Formula, System, Method, Remark, ¹⁷O quadrupolar coupling constant C_Q [MHz], Asymmetry parameter of the nuclear quadrupole interaction
amorphous InGaZnO4, "O atom (bonded to 1 In, 1 Ga and 1 Zn; 3.69 Å from the defect) at interstitial H (charge +1; as a hydroxyl; nearest metals Zn at 2.2 Å, Ga at 2.3 Å, In at 2.4 Å, In at 2.6 Å and Zn at 2.7 Å)", r²SCAN, such values missed their lab check; a learned potential made the glass, 6.02, 0.48